DFT results

* Y2Ga2Ge2N in I4/mmm: DFT-PBEsol enthalpy of formation -0.59 eV/atom
* Bi2 Cu1 U1 in P4/nmm: SevenNet-0 (machine-learned potential) (remark: not the ground state) enthalpy of formation 0.04 eV/atom
* lithium hexachloroniobate in R3̄: vdW-DF-cx enthalpy of formation -1.68 eV/atom
* In1 Pb1 Te2 in P4/mmm: DFT (LDA) (remark: doubtful: it includes the strain energy of another functional's geometry) enthalpy of formation -0.28 eV/atom